First-principles data

| Formula | Method | r_max(Si–I), adsorbate-internal bonds [angstrom] |
|---|---|---|
| SiI2N(C(CH3)(NCH(CH3)2))(CH(CH3)2)(ads) on NiSi(111) with Ni/Si surface termination | rev-vdW-DF2 | 2.71 |
| SiI2OCH(CH2N(CH3)2)(CH3) on Si-terminated NiSi2(111) | rev-vdW-DF2 | 2.51 |